Compound & Case & Functional & Remark & P 2p3/2 core ionization energy (relative to the vacuum level of the surface with no adsorbate, calibrated using one experimental peak) [eV] & P 2p3/2 chemical shift referenced to the substrate's own P 2p3/2 line [eV] \\
\hline
clean InP(110) & surface P atom (bonded to 3 In, and to Si of the adsorbate; 0.4 Å below the adsorbate-free surface's top heavy atom) beside reacted SiHCl3 (split into Cl2HSi (on P) and Cl (on In)), at a coverage of 0.68/nm² & PBEsol ΔSCF on r²SCAN+rVV10 geometries & its lab check passed, but had no case like this; other products may be lower & 134.14 & 0.63 \\